Relaxed structures from a DFT study of N on O's site next to interstitial H in ZnO (P63mc)

They can include metastable forms and reference structures, such as a clean host or a free molecule. Learned potentials proposed many of the starting structures, and made any amorphous part.

A periodic cell (HNO69Zn70), relaxed in HSE06:
141
Lattice="0 11.2078 -5.2115 8.0885 -8.4059 -5.2115 -8.0885 -8.4059 -5.2115" pbc="T T T"
O -0.014 -9.353 -13.653
O 0.024 -3.754 -13.696
Zn -1.602 -4.67 -13.052
Zn 0.001 -1.887 -13.053
Zn -0.034 -7.496 -13.001
Zn 1.629 -4.682 -13.027
Zn -3.239 -1.871 -13.045
Zn 3.236 -1.836 -13.004
O 0.02 -13.113 -11.059
O 1.604 -10.268 -11.055
O -3.239 -7.482 -11.06
O -1.62 -4.672 -11.07
O -3.244 -1.87 -11.065
O -0.01 -1.874 -11.07
O -1.643 0.939 -11.055
O 1.6 0.934 -11.054
O 4.836 0.933 -11.056
O -1.625 -10.293 -11.043
O -0.02 -7.479 -11.03
O 3.225 -7.477 -11.043
O 1.611 -4.674 -11.048
O 3.225 -1.861 -11.033
O -4.89 0.935 -11.046
Zn 0.092 -15.003 -10.47
Zn -1.603 -12.17 -10.433
Zn 1.611 -12.132 -10.431
Zn -0.015 -9.348 -10.416
Zn -1.636 -6.533 -10.422
Zn 1.605 -6.542 -10.427
Zn -3.237 -3.738 -10.439
Zn -0.007 -3.738 -10.432
Zn 3.23 -3.737 -10.431
Zn -4.859 -0.936 -10.435
Zn -1.627 -0.935 -10.444
Zn 1.599 -0.934 -10.428
Zn 4.849 -0.932 -10.422
Zn -3.264 1.876 -10.429
Zn -0.02 1.87 -10.437
Zn 3.219 1.867 -10.432
Zn 6.452 1.861 -10.43
Zn -6.574 1.792 -10.343
O -1.616 -12.149 -8.453
O 1.614 -12.141 -8.451
O -4.868 -6.529 -8.485
O -6.476 -3.738 -8.454
O -3.24 -3.736 -8.459
O -0.008 -3.739 -8.455
O 3.229 -3.739 -8.451
O -4.86 -0.94 -8.453
O -1.626 -0.936 -8.465
O 1.607 -0.936 -8.451
O -0.012 1.87 -8.456
O 3.228 1.868 -8.454
O 6.464 1.863 -8.452
O -1.622 4.671 -8.457
O 1.621 4.672 -8.46
O 4.864 4.666 -8.461
O -3.258 -9.336 -8.439
O -0.018 -9.344 -8.439
O 3.223 -9.344 -8.446
O -1.636 -6.536 -8.444
O 1.604 -6.541 -8.446
O 4.837 -6.543 -8.446
O 6.46 -3.736 -8.446
O 4.848 -0.934 -8.446
O -6.494 1.837 -8.386
O -3.253 1.87 -8.45
O -4.841 4.695 -8.386
Zn -4.885 -10.273 -7.822
Zn -1.64 -10.279 -7.824
Zn 1.602 -10.274 -7.821
Zn 4.848 -10.266 -7.822
Zn -3.263 -7.459 -7.821
Zn -0.017 -7.472 -7.826
Zn 3.22 -7.475 -7.823
Zn -4.856 -4.676 -7.828
Zn -1.626 -4.667 -7.823
Zn 1.61 -4.671 -7.828
Zn 4.843 -4.674 -7.825
Zn -6.476 -1.872 -7.824
Zn -3.241 -1.871 -7.83
Zn -0.013 -1.871 -7.832
Zn 3.227 -1.87 -7.831
Zn 6.455 -1.874 -7.81
Zn -4.853 0.92 -7.808
Zn -1.632 0.931 -7.842
Zn 1.607 0.935 -7.837
Zn 4.843 0.934 -7.825
Zn -3.225 3.732 -7.81
Zn 0.001 3.743 -7.841
Zn 3.24 3.74 -7.839
Zn -1.621 6.537 -7.825
Zn 1.614 6.537 -7.826
H -5.488 -8.05 -6.205
N -6.333 -7.557 -5.898
O -0.011 -1.872 -5.856
O 3.235 -1.875 -5.852
O -3.237 -1.848 -5.851
O -1.635 0.933 -5.864
O 1.606 0.934 -5.858
O -0.004 3.748 -5.862
O 3.235 3.738 -5.861
O -3.259 -7.452 -5.834
O -0.003 -7.469 -5.846
O 3.245 -7.472 -5.844
O 6.509 -7.479 -5.849
O -1.616 -4.666 -5.844
O 1.62 -4.67 -5.848
O 4.858 -4.679 -5.845
O -4.835 -4.609 -5.848
O -3.241 3.727 -5.833
O -1.64 6.521 -5.847
O 1.611 6.531 -5.846
O -0.051 9.286 -5.846
Zn -0.019 1.877 -5.267
Zn -1.625 -6.537 -5.226
Zn 1.621 -6.538 -5.228
Zn 4.878 -6.549 -5.228
Zn -3.213 -3.705 -5.213
Zn 0.004 -3.736 -5.219
Zn 3.24 -3.741 -5.221
Zn -4.862 -0.939 -5.214
Zn -1.616 -0.927 -5.222
Zn 1.613 -0.941 -5.244
Zn 4.846 -0.941 -5.209
Zn -3.245 1.86 -5.213
Zn 3.231 1.868 -5.244
Zn -1.625 4.659 -5.213
Zn 1.619 4.663 -5.223
Zn -0.02 7.429 -5.21
Zn -4.844 -6.421 -5.133
O 1.599 -0.935 -3.273
O -0.056 1.896 -3.293
O -3.235 -3.727 -3.234
O -0.003 -3.739 -3.241
O 3.232 -3.735 -3.24
O -1.623 -0.933 -3.242
Zn 1.544 0.971 -2.699
Zn -0.002 -1.868 -2.614
Zn -1.633 0.933 -2.618
Zn -0.008 3.744 -2.617

A periodic cell (HNO69Zn70, charge +2), relaxed in HSE06:
141
Lattice="0 11.2078 -5.2115 8.0885 -8.4059 -5.2115 -8.0885 -8.4059 -5.2115" pbc="T T T"
O 0.016 -3.746 -13.664
O 0.027 -9.356 -13.629
Zn -3.228 -1.863 -13.056
Zn 3.265 -1.838 -13.085
Zn 0.006 -7.495 -13.012
Zn -1.618 -4.662 -13.046
Zn 1.571 -4.71 -12.957
Zn 0.008 -1.882 -13.03
O -1.58 -10.303 -11.054
O -1.605 -4.64 -11.065
O 0.018 -1.877 -11.059
O 3.249 -1.875 -11.086
O -3.231 -1.831 -11.074
O -4.881 0.922 -11.077
O -1.607 0.933 -11.083
O 0.05 -13.099 -11.04
O 1.63 -10.238 -11.044
O -3.205 -7.496 -11
O 0.018 -7.462 -11.036
O 3.238 -7.458 -11.034
O 1.62 -4.677 -11.011
O 4.844 0.939 -10.974
O 1.611 0.955 -11.027
Zn -1.57 -6.492 -10.489
Zn -3.226 -3.707 -10.476
Zn 1.643 -0.937 -10.466
Zn -0.058 -14.963 -10.422
Zn -1.599 -12.171 -10.438
Zn 1.541 -12.055 -10.358
Zn 0.005 -9.325 -10.423
Zn 1.632 -6.539 -10.388
Zn 0.014 -3.727 -10.41
Zn 3.242 -3.721 -10.427
Zn -4.884 -0.993 -10.435
Zn -1.578 -0.977 -10.44
Zn 4.842 -0.944 -10.408
Zn -6.539 1.766 -10.402
Zn -0.002 1.877 -10.427
Zn 3.23 1.867 -10.378
Zn 6.47 1.859 -10.388
Zn -3.242 1.433 -10.301
O -4.936 -6.654 -8.666
O -1.602 -12.156 -8.46
O -3.235 -9.39 -8.475
O -3.238 -3.716 -8.499
O 3.243 -3.741 -8.451
O -4.844 -0.92 -8.464
O -1.624 -0.908 -8.471
O 1.62 -0.945 -8.487
O -3.246 1.876 -8.46
O -0.026 1.883 -8.466
O 1.592 4.663 -8.47
O 1.606 -12.116 -8.392
O -0.002 -9.323 -8.44
O 3.244 -9.338 -8.43
Zn -3.264 -7.495 -8.43
O -1.642 -6.506 -8.443
O 1.607 -6.537 -8.417
O 4.847 -6.538 -8.429
O 6.488 -3.759 -8.414
O -6.444 -3.75 -8.441
O 0.003 -3.722 -8.435
O 4.862 -0.945 -8.419
O -6.469 1.856 -8.44
O 3.239 1.866 -8.394
O 6.485 1.863 -8.408
O -4.873 4.623 -8.405
O -1.621 4.682 -8.418
O 4.855 4.673 -8.45
Zn -4.849 -4.773 -8.05
Zn -4.875 -10.297 -7.859
Zn -1.597 -10.296 -7.861
Zn -1.624 -4.613 -7.855
Zn 1.588 0.914 -7.885
Zn 1.623 -10.246 -7.791
Zn -0.017 -7.461 -7.84
Zn 3.234 -7.47 -7.812
Zn 1.626 -4.66 -7.83
Zn 4.852 -4.671 -7.812
Zn -6.44 -1.881 -7.803
Zn -3.233 -1.865 -7.829
Zn 3.225 -1.875 -7.843
Zn 6.488 -1.886 -7.828
Zn -0.001 -1.842 -7.842
Zn -4.877 0.922 -7.775
Zn -1.603 0.934 -7.79
Zn 4.869 0.919 -7.815
Zn -3.229 3.732 -7.787
Zn 0.018 3.713 -7.777
Zn 3.23 3.759 -7.847
Zn 1.618 6.53 -7.836
Zn 4.861 -10.199 -7.719
Zn -1.577 6.553 -7.701
N -4.384 -5.437 -6.229
H -3.366 -5.448 -6.245
O -6.592 -7.602 -5.875
O -0.021 -7.456 -5.851
O 3.22 -1.888 -5.86
O -3.184 -1.752 -5.859
O -0.004 -1.828 -5.864
O 1.56 0.912 -5.915
O 3.234 3.765 -5.865
O 1.6 6.528 -5.858
O 3.24 -7.489 -5.833
O 6.445 -7.494 -5.833
O 1.613 -4.677 -5.846
O 4.863 -4.677 -5.835
O -1.613 -4.594 -5.839
O -1.62 0.994 -5.841
O -3.233 3.736 -5.837
O 0.003 3.741 -5.825
O -1.617 6.507 -5.76
O -0.046 9.283 -5.842
Zn 3.177 1.861 -5.43
O -4.707 -4.351 -5.33
Zn 4.864 -1.021 -5.3
Zn 1.665 -6.541 -5.232
Zn 4.847 -6.542 -5.215
Zn 3.244 -3.752 -5.226
Zn 0.074 -3.651 -5.223
Zn -4.838 -0.917 -5.191
Zn 1.627 -0.923 -5.233
Zn -1.572 -0.844 -5.197
Zn -3.244 1.881 -5.185
Zn 0.008 1.879 -5.199
Zn -1.621 4.639 -5.169
Zn 1.61 4.675 -5.217
Zn -0.004 7.441 -5.172
Zn -5.142 -6.738 -5.048
Zn -1.243 -6.276 -5.04
Zn -2.996 -3.451 -4.99
O -0.004 -3.757 -3.254
O 1.599 -0.979 -3.258
O 3.232 -3.753 -3.248
O -1.613 -0.922 -3.226
O -0.003 1.865 -3.229
O -3.152 -3.676 -3.075
Zn -0.02 -1.887 -2.605
Zn -1.622 0.944 -2.596
Zn 1.589 0.884 -2.647
Zn 0.022 3.725 -2.6

A periodic cell (HNO69Zn70, charge +3, net moment 1 μB), relaxed in HSE06:
141
Lattice="0 11.2078 -5.2115 8.0885 -8.4059 -5.2115 -8.0885 -8.4059 -5.2115" pbc="T T T"
O -0.016 -9.365 -13.676
O 0.01 -3.722 -13.677
Zn 1.629 -4.658 -13.02
Zn 3.226 -1.876 -13.046
Zn -3.27 -1.815 -13.01
Zn 0.032 -1.795 -13.014
Zn 0.371 -7.699 -12.891
Zn -1.626 -4.219 -12.868
O 0.017 -12.958 -11.079
O 1.596 -10.226 -11.088
O -3.224 -7.465 -11.097
O 0 -7.469 -11.054
O 3.217 -7.416 -11.083
O 1.591 -4.675 -11.062
O 3.198 -1.883 -11.067
O -4.742 0.89 -11.063
O -1.591 0.896 -11.053
O 1.61 0.909 -11.053
O -1.623 -10.258 -11.039
O -1.62 -4.666 -11.032
O -3.217 -1.901 -11.04
O -0.013 -1.884 -11.05
Zn 7.216 2.306 -10.625
N 4.954 0.985 -10.537
Zn -6.26 1.864 -10.45
Zn 0.103 -14.749 -10.434
Zn -1.64 -12.124 -10.419
Zn 1.648 -12.077 -10.436
Zn -0.024 -9.356 -10.379
Zn -1.625 -6.542 -10.43
Zn 1.616 -6.507 -10.379
Zn 3.211 -3.766 -10.431
Zn 0.02 -3.727 -10.375
Zn -4.825 -0.963 -10.405
Zn 1.593 -0.951 -10.4
Zn -1.623 -0.95 -10.384
Zn -3.162 1.876 -10.434
Zn -0.019 1.86 -10.424
Zn -3.254 -3.732 -10.34
Zn 4.805 -1.161 -10.331
Zn 3.03 1.947 -10.316
O 5.717 1.427 -9.556
O 1.635 -12.121 -8.461
O 3.212 -9.313 -8.475
O -1.612 -6.545 -8.47
O 4.832 -6.527 -8.46
O -6.46 -3.753 -8.467
O 3.211 -3.768 -8.462
O 6.461 -3.734 -8.467
O -6.473 1.881 -8.48
O -3.218 1.895 -8.459
O -0.024 1.875 -8.452
O -4.865 4.668 -8.458
O -1.621 -12.166 -8.443
O -3.211 -9.337 -8.448
O 0.001 -9.347 -8.428
O -4.834 -6.551 -8.443
O 1.608 -6.553 -8.428
O -3.233 -3.72 -8.376
O 0 -3.74 -8.423
O 4.803 -1.031 -8.395
O -4.847 -0.926 -8.411
O -1.635 -0.936 -8.396
O 1.6 -0.942 -8.431
O 3.138 1.878 -8.382
O -1.616 4.679 -8.446
O 1.627 4.669 -8.444
O 4.828 4.677 -8.448
Zn -4.821 -10.272 -7.832
Zn -1.615 -10.29 -7.812
Zn 1.618 -10.265 -7.814
Zn -3.218 -7.477 -7.814
Zn -0.011 -7.48 -7.804
Zn 3.233 -7.457 -7.81
Zn -4.859 -4.692 -7.828
Zn -1.607 -4.692 -7.82
Zn 1.607 -4.69 -7.8
Zn 4.844 -4.656 -7.826
Zn -6.449 -1.924 -7.849
Zn -0.014 -1.88 -7.797
Zn 3.157 -1.946 -7.775
Zn 6.465 -1.901 -7.782
Zn 4.579 0.769 -7.767
Zn -1.625 0.947 -7.812
Zn 1.521 0.908 -7.772
Zn -4.787 0.955 -7.84
Zn 0 3.742 -7.833
Zn -3.231 3.758 -7.829
Zn 3.216 3.752 -7.764
Zn -1.613 6.532 -7.828
Zn 1.621 6.53 -7.811
Zn -3.236 -1.861 -7.741
H 5.395 -9.971 -6.221
O 6.531 -7.28 -5.879
O -3.242 3.764 -5.853
O 0.005 3.753 -5.856
O 0.185 9.303 -5.88
O -6.497 -7.482 -5.829
O -3.227 -7.47 -5.841
O 0.017 -7.486 -5.832
O 3.256 -7.493 -5.829
O -4.878 -4.681 -5.85
O -1.594 -4.694 -5.848
O 1.629 -4.677 -5.833
O 4.848 -4.658 -5.848
O 0.019 -1.874 -5.813
O 3.238 -1.867 -5.818
O 1.617 0.934 -5.813
O -1.618 0.967 -5.825
O 3.257 3.733 -5.806
O 1.635 6.538 -5.83
O -1.632 6.568 -5.842
O -3.231 -1.854 -5.692
Zn -3.228 -3.828 -5.289
Zn -4.921 -0.856 -5.283
Zn -1.539 -0.878 -5.251
Zn -1.6 -6.555 -5.207
Zn -4.839 -6.545 -5.221
Zn 1.613 -6.527 -5.205
Zn 4.833 -6.504 -5.211
Zn 0.011 -3.755 -5.218
Zn 3.233 -3.737 -5.204
Zn 1.638 -0.929 -5.196
Zn 4.852 -0.936 -5.199
Zn -3.244 1.905 -5.227
Zn 0.015 1.902 -5.216
Zn 3.233 1.868 -5.197
Zn -1.609 4.661 -5.231
Zn 1.623 4.665 -5.229
Zn 0.01 7.442 -5.229
O -3.238 -3.764 -3.262
Zn -3.244 -1.871 -3.283
O 0 -3.753 -3.236
O 3.221 -3.73 -3.232
O -1.589 -0.912 -3.171
O 1.65 -0.92 -3.222
O 0.023 1.891 -3.239
Zn 0.065 -1.902 -2.686
Zn -1.619 1.015 -2.686
Zn 1.629 0.946 -2.619
Zn -0.004 3.762 -2.632

A periodic cell (HNO69Zn70, charge +4), relaxed in HSE06:
141
Lattice="0 11.2078 -5.2115 8.0885 -8.4059 -5.2115 -8.0885 -8.4059 -5.2115" pbc="T T T"
O 0.022 -9.33 -13.7
O 0.029 -3.738 -13.663
Zn -3.208 -1.888 -13.063
Zn 0.004 -7.501 -12.993
Zn -1.621 -4.671 -13.015
Zn 1.588 -4.706 -12.961
Zn 0.032 -1.86 -12.969
Zn 3.233 -1.761 -12.88
O 0.046 -13.051 -11.054
O -1.565 -10.27 -11.081
O 1.617 -10.203 -11.08
O -1.612 -4.627 -11.061
O -3.213 -1.863 -11.085
O -1.604 0.919 -11.069
O -4.865 0.96 -11.115
O -3.184 -7.485 -10.988
O 0.035 -7.458 -11.047
O 3.241 -7.46 -11.035
O 1.609 -4.678 -11.023
O 0.021 -1.866 -11.018
O 1.616 0.948 -10.968
O 4.837 0.953 -10.982
O 3.221 -1.852 -10.948
Zn -1.537 -6.476 -10.489
Zn -4.825 -0.996 -10.462
Zn -1.634 -12.101 -10.443
Zn 0.009 -9.306 -10.404
Zn 1.643 -6.535 -10.382
Zn -3.223 -3.714 -10.426
Zn 0.013 -3.727 -10.393
Zn 3.228 -3.745 -10.405
Zn -1.602 -0.956 -10.423
Zn 1.602 -0.921 -10.35
Zn 4.855 -0.924 -10.388
Zn -3.209 1.712 -10.394
Zn -0.014 1.868 -10.392
Zn 6.468 1.864 -10.403
Zn -0.367 -14.721 -10.29
Zn 1.549 -11.981 -10.345
Zn -6.507 1.376 -10.255
Zn 3.227 1.858 -10.32
O -1.577 -12.193 -8.473
O -3.21 -9.468 -8.534
O -1.521 -6.48 -8.499
O -6.441 -3.753 -8.456
O -4.852 -0.913 -8.494
O -1.635 -0.926 -8.456
O -3.255 1.885 -8.475
O -1.682 4.669 -8.486
O 1.577 4.669 -8.475
O 4.881 4.654 -8.485
O 1.622 -12.115 -8.394
O 0.006 -9.339 -8.428
O 3.236 -9.345 -8.416
O 1.653 -6.539 -8.415
O 4.864 -6.547 -8.415
O 3.241 -3.755 -8.437
O -3.255 -3.749 -8.449
O -0.001 -3.73 -8.428
O 6.487 -3.743 -8.444
O 1.604 -0.925 -8.36
O 4.874 -0.946 -8.411
O -6.452 1.863 -8.439
O -0.025 1.876 -8.398
O 6.508 1.874 -8.428
O -4.888 4.711 -8.312
Zn -2.924 -7.65 -8.19
O 3.23 1.859 -8.248
Zn -4.836 -10.366 -7.906
Zn 3.245 -1.897 -7.854
Zn 3.224 3.835 -7.886
Zn -1.563 -10.348 -7.833
Zn 4.853 -10.239 -7.757
Zn 0.066 -7.476 -7.818
Zn 3.254 -7.485 -7.787
Zn 1.619 -4.666 -7.819
Zn 4.862 -4.671 -7.827
Zn -1.617 -4.632 -7.818
Zn -0.039 -1.875 -7.816
Zn 6.512 -1.88 -7.843
Zn -6.461 -1.848 -7.838
Zn -3.245 -1.849 -7.825
Zn -4.824 0.915 -7.764
Zn -1.652 0.923 -7.814
Zn 1.55 0.92 -7.821
Zn 4.933 0.898 -7.841
Zn -3.241 3.718 -7.774
Zn -0.037 3.767 -7.838
Zn -1.642 6.542 -7.814
Zn 1.594 6.532 -7.847
Zn 1.629 -10.24 -7.741
O -4.81 -6.775 -7.684
Zn -4.845 -4.521 -7.707
H -5.124 -8.281 -6.476
N -4.717 -7.341 -6.394
O -3.358 -7.597 -6.124
O 6.476 -7.486 -5.853
O 3.247 -1.926 -5.87
O -3.242 -1.808 -5.857
O -0.011 3.795 -5.867
O 3.237 3.791 -5.867
O 1.615 6.56 -5.863
O -0.032 9.318 -5.87
O -0.074 -7.483 -5.842
O 3.201 -7.51 -5.795
O 1.587 -4.684 -5.842
O 4.884 -4.691 -5.846
O -1.68 -4.646 -5.844
O -4.877 -4.463 -5.775
O -0.044 -1.876 -5.838
O -1.645 0.949 -5.847
Zn 3.282 1.905 -5.796
O -3.246 3.728 -5.826
O -1.659 6.526 -5.849
O 1.629 0.943 -5.579
Zn 1.62 -1.077 -5.303
Zn 4.867 -1.014 -5.32
Zn -0.115 1.964 -5.285
Zn 4.8 -6.554 -5.249
Zn 1.583 -6.547 -5.239
Zn -1.543 -6.436 -5.193
Zn 3.236 -3.802 -5.244
Zn -0.014 -3.741 -5.222
Zn -4.855 -0.91 -5.177
Zn -1.631 -0.905 -5.199
Zn -3.256 1.874 -5.171
Zn -1.65 4.677 -5.201
Zn 1.608 4.696 -5.225
Zn -0.047 7.404 -5.245
Zn -3.194 -3.603 -5.141
Zn -4.982 -6.077 -4.876
Zn 1.578 0.899 -3.38
O 3.24 -3.803 -3.263
O 1.646 -0.988 -3.263
O -0.003 1.909 -3.262
O -0.025 -3.751 -3.246
O -3.253 -3.709 -3.186
O -1.615 -0.929 -3.222
Zn -0.014 -1.887 -2.643
Zn -1.608 0.933 -2.626
Zn 0.014 3.766 -2.613

A periodic cell (HNO69Zn70, charge +2), relaxed in HSE06:
141
Lattice="0 11.2078 -5.2115 8.0885 -8.4059 -5.2115 -8.0885 -8.4059 -5.2115" pbc="T T T"
O -0.011 -9.385 -13.678
O 0.004 -3.733 -13.683
Zn 1.63 -4.658 -13.025
Zn 3.236 -1.873 -13.019
Zn -3.268 -1.814 -13.019
Zn 0.034 -1.807 -13.022
Zn 0.314 -7.69 -12.931
Zn -1.643 -4.267 -12.908
H 5.428 1.232 -11.345
O 0.025 -12.974 -11.072
O 1.603 -10.234 -11.087
O -3.225 -7.466 -11.111
O -0.004 -7.466 -11.075
O 3.213 -7.424 -11.089
O -1.616 -4.667 -11.054
O 1.604 -4.667 -11.066
O 0.006 -1.875 -11.055
O 3.234 -1.873 -11.051
O -4.75 0.903 -11.07
O -1.581 0.91 -11.059
O -1.615 -10.264 -11.04
O -3.212 -1.889 -11.046
O 1.636 0.932 -11.042
Zn 0.102 -14.784 -10.452
N 4.934 0.97 -10.492
Zn -6.287 1.876 -10.471
Zn 7.111 2.246 -10.478
Zn -1.634 -12.13 -10.424
Zn 1.652 -12.085 -10.43
Zn -0.018 -9.354 -10.393
Zn -1.632 -6.545 -10.442
Zn 1.613 -6.506 -10.396
Zn -3.252 -3.729 -10.365
Zn 0.023 -3.724 -10.393
Zn 3.229 -3.741 -10.423
Zn -4.828 -0.953 -10.417
Zn -1.609 -0.94 -10.401
Zn 1.625 -0.933 -10.408
Zn -3.162 1.878 -10.441
Zn 0.013 1.864 -10.422
Zn 4.852 -1.022 -10.347
Zn 3.18 1.913 -10.344
O 5.77 1.446 -9.371
O 1.643 -12.122 -8.455
O -3.209 -9.338 -8.466
O 3.214 -9.313 -8.477
O -4.831 -6.549 -8.466
O -1.611 -6.544 -8.48
O 4.835 -6.539 -8.456
O -6.458 -3.757 -8.469
O 3.206 -3.781 -8.453
O 6.464 -3.753 -8.456
O -6.491 1.882 -8.489
O -3.233 1.893 -8.465
O -4.862 4.674 -8.458
O -1.623 4.679 -8.451
O 4.814 4.691 -8.453
O -1.615 -12.163 -8.444
O 0.009 -9.346 -8.438
O 1.604 -6.555 -8.444
O -3.231 -3.722 -8.399
O -0.006 -3.744 -8.438
O 4.795 -1.056 -8.37
O -4.852 -0.925 -8.425
O -1.638 -0.935 -8.413
O 1.59 -0.949 -8.436
O -0.038 1.875 -8.45
O 3.114 1.884 -8.366
O 1.608 4.682 -8.437
Zn -6.45 -1.925 -7.85
Zn -4.822 -10.267 -7.843
Zn -1.611 -10.284 -7.822
Zn 1.622 -10.264 -7.795
Zn -3.221 -7.479 -7.83
Zn -0.011 -7.481 -7.808
Zn 3.227 -7.455 -7.799
Zn -4.854 -4.695 -7.84
Zn -1.611 -4.691 -7.827
Zn 1.6 -4.694 -7.802
Zn 4.842 -4.665 -7.822
Zn -3.239 -1.862 -7.763
Zn -0.018 -1.882 -7.809
Zn 3.162 -1.941 -7.784
Zn 6.451 -1.904 -7.795
Zn 4.652 0.813 -7.821
Zn -1.634 0.945 -7.819
Zn 1.53 0.909 -7.787
Zn -4.808 0.955 -7.847
Zn -0.008 3.739 -7.828
Zn 3.203 3.742 -7.785
Zn -3.233 3.755 -7.823
Zn -1.613 6.53 -7.811
Zn 1.612 6.54 -7.81
O -3.223 -7.468 -5.854
O 6.543 -7.305 -5.879
O -4.867 -4.674 -5.859
O -1.6 -4.689 -5.854
O 0.002 3.744 -5.852
O 0.17 9.326 -5.881
O -6.465 -7.465 -5.843
O 0.008 -7.48 -5.839
O 3.235 -7.462 -5.831
O 1.616 -4.675 -5.834
O 4.852 -4.664 -5.843
O 0.008 -1.876 -5.826
O 3.227 -1.878 -5.815
O 1.605 0.926 -5.816
O -1.627 0.961 -5.834
O -3.243 3.75 -5.85
O 3.252 3.742 -5.815
O -1.614 6.534 -5.839
O 1.633 6.546 -5.83
O -3.236 -1.855 -5.73
Zn -3.227 -3.807 -5.283
Zn -4.911 -0.866 -5.279
Zn -1.557 -0.888 -5.255
Zn -1.602 -6.55 -5.21
Zn -4.826 -6.534 -5.221
Zn 1.61 -6.533 -5.199
Zn 4.84 -6.526 -5.222
Zn 0.004 -3.75 -5.214
Zn 3.23 -3.747 -5.21
Zn 1.628 -0.935 -5.204
Zn 4.847 -0.936 -5.23
Zn -3.249 1.895 -5.221
Zn 0.006 1.892 -5.218
Zn 3.231 1.864 -5.233
Zn -1.616 4.66 -5.22
Zn 1.617 4.67 -5.235
Zn -0.004 7.46 -5.236
O -3.235 -3.759 -3.263
O -0.009 -3.74 -3.235
O 3.219 -3.728 -3.234
Zn -3.245 -1.868 -3.197
O -1.593 -0.913 -3.201
O 1.645 -0.921 -3.227
O 0.021 1.884 -3.24
Zn 0.05 -1.885 -2.664
Zn -1.614 0.996 -2.664
Zn 1.635 0.948 -2.63
Zn 0.001 3.754 -2.629

A periodic cell (HNO69Zn70), relaxed in HSE06:
141
Lattice="0 11.2078 -5.2115 8.0885 -8.4059 -5.2115 -8.0885 -8.4059 -5.2115" pbc="T T T"
O -0.003 -9.349 -13.649
O -0.022 -3.716 -13.606
Zn -0.004 -7.479 -13.02
Zn -1.627 -4.668 -13.023
Zn 1.612 -4.669 -13.046
Zn -3.243 -1.863 -13.032
Zn -0.008 -1.852 -13.014
Zn 3.234 -1.837 -12.998
O -3.215 -7.482 -11.078
O -3.242 -1.868 -11.055
O -4.856 0.908 -11.058
O -0.024 -13.054 -11.044
O -1.623 -10.269 -11.043
O 1.611 -10.285 -11.041
O -0.006 -7.482 -11.039
O 3.224 -7.482 -11.04
O -1.634 -4.677 -11.042
O 1.611 -4.673 -11.05
O -0.005 -1.855 -11.029
O 3.229 -1.849 -11.016
O 1.611 0.942 -11.031
O -1.63 0.951 -11.039
O 4.854 0.954 -11.038
Zn 0.007 -14.939 -10.398
Zn 1.613 -12.16 -10.414
Zn -1.63 -12.135 -10.412
Zn -0.001 -9.349 -10.413
Zn -1.609 -6.541 -10.415
Zn 1.609 -6.538 -10.427
Zn -3.236 -3.724 -10.417
Zn -0.007 -3.738 -10.445
Zn 3.229 -3.737 -10.447
Zn -4.86 -0.941 -10.417
Zn -1.635 -0.923 -10.439
Zn 1.608 -0.922 -10.401
Zn 4.86 -0.918 -10.431
Zn -6.472 1.881 -10.412
Zn -3.269 1.885 -10.432
Zn -0.009 1.873 -10.411
Zn 3.231 1.873 -10.41
Zn 6.493 1.885 -10.431
O -4.845 -6.524 -8.517
O -0.012 -3.746 -8.461
O 3.231 -3.744 -8.461
O -1.641 -0.939 -8.46
O 4.862 -0.934 -8.453
O -3.255 1.875 -8.451
O 1.614 4.686 -8.464
O 4.85 4.678 -8.451
O -1.629 -12.125 -8.431
O 1.613 -12.133 -8.43
O -3.256 -9.328 -8.446
O -0.009 -9.339 -8.433
O 3.229 -9.339 -8.433
O -1.634 -6.543 -8.439
O 1.608 -6.541 -8.442
O 4.845 -6.542 -8.439
O -6.476 -3.75 -8.442
O -3.251 -3.744 -8.442
O 6.468 -3.736 -8.441
O -4.863 -0.943 -8.439
O 1.609 -0.925 -8.408
O -6.478 1.851 -8.408
O -0.003 1.868 -8.417
O 3.223 1.867 -8.416
O 6.476 1.874 -8.45
O -4.83 4.697 -8.35
O -1.624 4.68 -8.449
Zn -0.03 -1.882 -7.858
Zn 3.25 -1.88 -7.858
Zn -1.648 0.926 -7.855
Zn -0.002 3.762 -7.85
Zn -4.863 -10.274 -7.812
Zn -1.634 -10.258 -7.809
Zn 1.61 -10.268 -7.804
Zn 4.855 -10.255 -7.807
Zn -3.258 -7.465 -7.8
Zn -0.011 -7.47 -7.815
Zn 3.225 -7.471 -7.813
Zn -4.864 -4.679 -7.792
Zn -1.629 -4.672 -7.821
Zn 1.61 -4.668 -7.835
Zn 4.848 -4.671 -7.824
Zn -6.477 -1.878 -7.807
Zn -3.25 -1.877 -7.812
Zn 6.471 -1.871 -7.807
Zn -4.863 0.926 -7.81
Zn 1.61 0.939 -7.787
Zn 4.868 0.932 -7.847
Zn -3.224 3.732 -7.797
Zn 3.229 3.76 -7.847
Zn -1.622 6.545 -7.818
Zn 1.612 6.548 -7.817
H -6.326 -7.36 -6.652
O 1.612 -4.658 -5.854
O -0.04 -1.887 -5.877
O 3.262 -1.886 -5.877
O -1.659 0.921 -5.874
O -0.008 3.778 -5.871
O 3.23 3.77 -5.868
O -3.224 -7.455 -5.834
O 0 -7.471 -5.833
O 3.227 -7.471 -5.832
O 6.454 -7.457 -5.839
O -4.837 -4.652 -5.825
O -1.624 -4.666 -5.843
O 4.849 -4.667 -5.845
O -3.244 -1.862 -5.835
O -3.228 3.728 -5.819
O -1.623 6.543 -5.841
O 1.612 6.536 -5.841
O -0.004 9.318 -5.843
N -6.45 -7.451 -5.656
O 1.606 0.935 -5.746
Zn 1.611 -1.037 -5.334
Zn -0.1 1.925 -5.326
Zn 3.309 1.918 -5.31
Zn -1.618 -6.531 -5.217
Zn 1.614 -6.525 -5.231
Zn 4.848 -6.532 -5.218
Zn -3.232 -3.724 -5.199
Zn -0.011 -3.746 -5.216
Zn 3.236 -3.747 -5.218
Zn -4.866 -0.943 -5.203
Zn -1.63 -0.933 -5.213
Zn 4.852 -0.933 -5.211
Zn -3.261 1.862 -5.202
Zn -1.628 4.688 -5.203
Zn 1.613 4.678 -5.206
Zn -0.002 7.468 -5.204
Zn -4.837 -6.518 -5.123
O 1.608 -0.989 -3.329
Zn 1.584 0.917 -3.341
O -0.053 1.897 -3.322
O -3.235 -3.716 -3.218
O -0.005 -3.733 -3.241
O 3.229 -3.733 -3.243
O -1.611 -0.922 -3.237
Zn -0.006 -1.87 -2.597
Zn -1.622 0.94 -2.592
Zn -0.006 3.736 -2.587
